Computed values

trigonal Ta2N3 (space group P-3m1, trigonal) by PBEsol => E_f -0.9 eV/atom